First-principles data

Mo(CO)6 on a-Si3N4 with 4.3 NH2 and 4.3 NH per nm², non-dissociative adsorption, θ = 0.86 nm⁻²
functional: r2SCAN+rVV10
remark: one small patch, and a learned potential made the glass; the surface is metastable, as it has a lower form; at best metastable, as a reacted form is lower in r2SCAN+rVV10
deformation energy of the surface: 0.02 eV
deformation energy of the adsorbate: 0.02 eV
interaction energy of the deformed adsorbate and surface: -0.58 eV
nonlocal dispersion term of the adsorption energy: -0.44 eV

platinum adatom on cobalt (0001)
functional: r2SCAN+rVV10
remark: this method missed its lab check on barriers
hopping diffusion barrier in the easiest direction: 0.091 eV

single layer of MoS2, one impact of a neutral 25 eV Ar atom, normally incident, aimed 1.44 Å from one top-layer S atom and 1.89 Å from another, substrate temperature 0 K, depths relative to the highest substrate atom, negative above it
functional: r2SCAN molecular dynamics
remark: one trajectory, not a mean
gain in potential energy (at 77.1 fs): 19.42 eV
gain in potential energy (at 155 fs): 15.45 eV
gain in potential energy (at 187.5 fs): 11.96 eV
gain in potential energy (at 199.2 fs): 9.42 eV
gain in potential energy (at 221.5 fs): 9.64 eV
gain in potential energy (at 261.7 fs): 9.40 eV

H_i in low-density a-InGaZnO4 (ρ = 5.53 g/cm³), N = 168 atoms, sample 4
functional: HSE06 (relaxed in HSE06) + transition-state theory with r2SCAN prefactors
remark: a learned potential made the glass; the activation energy is too high, to judge by measurements; corrected for the glass's own relaxation
activation energy of the defect's diffusivity (charge +1, 100 to 400 °C): 1.23 eV
log10 of the diffusivity's Arrhenius prefactor in cm²/s (charge +1, 100 to 400 °C): -2.0

diamond-cubic Ge (Fd-3m), interstitial Ru
functional: r2SCAN
remark: this charge state isn't settled
distance from the Ru atom to its nearest neighbour, Ge (charge 0): 2.41 Å

neutral Ne atom interacting with a neutral P atom in vacuum, spin treatment: unrestricted, state: lowest found
functional: scalar-relativistic PBE0
remark: unlike r2SCAN's
net number of unpaired spins (1.8 Å apart): 1

the reaction CCHCHCCCH2CH2CO* → CCH2CH2CO* + CCHCHC* on Ru(0001)
functional: harmonic transition-state theory on r2SCAN+rVV10//rev-vdW-DF2
remark: the same calculation in rev-vdW-DF2 missed its lab check on barriers
log10 of the forward rate constant in s⁻¹ (200 °C): 7.1
log10 of the forward rate constant in s⁻¹ (300 °C): 8.1
log10 of the forward rate constant in s⁻¹ (400 °C): 8.8
log10 of the backward rate constant in s⁻¹ (300 °C, per site at unit coverages): 1.3

Mo (110), bare, MoCl5 adsorbed on a full inhibitor layer of imidazole (bound by imidazole → C3H3N2* + ½ H2; 5.9 per nm²), less one molecule per cell,, simulation cell cross-section 1.54 nm²
functional: transition-state theory on rev-vdW-DF2//r2SCAN+rVV10
remark: not checked against measurements; each molecule is taken to wait as the bound ion; the adsorbed precursor is ionized, so this holds only at about one per cell; with estimated vibrations
Arrhenius activation energy of molecular desorption (400 °C): 3.34 eV
log10 of the rate constant of molecular desorption in s⁻¹ (250 °C): -15.4
log10 of the rate constant of molecular desorption in s⁻¹ (400 °C): -8.2
log10 of the rate constant of molecular desorption in s⁻¹ (550 °C): -3.6

quartz (silicon dioxide) (P3_221, #154), complex formed by a Sn dopant on a Si site and an O self-interstitial (Sn_Si–O_i), q = +2, point group C1
functional: PBEsol at r2SCAN's lattice
bond length O-O (at the defect): 1.238 Å

elementary step RhH(CO)2* + * → RhH(CO)* + CO* on Rh(111)
functional: rev-vdW-DF2
Rh-O distance in the transition state (breaking bond): 3.20 Å
magnitude of the transition state's imaginary frequency (rigid slab): 64 cm-1
net Bader charge on the adsorbate in the transition state: -0.39 e
zero-point correction to the forward barrier: -0.01 eV

gas-phase dissociative electron attachment e⁻ + nPrNH2 → CH3CH2CH2NH⁻ + H, parent molecule: propylamine
functional: PBE0-D3(BJ)//ωB97X-D3(BJ)
remark: not checked against measurements
thermochemical threshold energy at 0 K: 3.59 eV

O-site vacancy in the amorphous phase of Ga2O3
functional: HSE06 (relaxed in HSE06)
remark: a learned potential made the glass; not checked against measurements
standard deviation over samples of the long-range migration barrier from the deepest site (charge +2): 0.25 eV